Formula, Method, Remark, "Vertical distance of Na above the outermost atomic plane, charge 0 [Å]", Bader net charge on sodium in charge state 0 [e]
Na adatom on free-standing monolayer 2H-MoSe2, DFT-HSE06, "such sites, shapes and spins missed their lab check", 2.13, 0.88